Calculations on substitutional lead on the calcium site (PbCa) in BaCaS2 (No. 194) (1 in 8) with DD-RSH-CAM+SOC yield a computed largest eigenvalue gap in the neighborhood of the Fermi level of 3.416 eV and a computed energy gap between occupied and unoccupied states of 3.416 eV. Calculations on Y substituting for Hf (site 1 of 2) in Hf3GeO8 (P2/m) (1 in 6) with MVS yield a computed largest eigenvalue gap in the neighborhood of the Fermi level of 3.066 eV and a computed energy gap between occupied and unoccupied states of 0.607 eV.